DFT results

| Formula | Space group | Case | Method | ΔE_mix [meV/atom] | Solid-solution interaction parameter W [eV per shared site] | Density [g/cm^3] | Excess volume over the linear Vegard interpolation between end members [%] |
|---|---|---|---|---|---|---|---|
| ZrTe1.481Se0.519 | P-3m1 | random alloy | r2SCAN+rVV10 | 8.2 | 0.064 | 5.95 | 1.4 |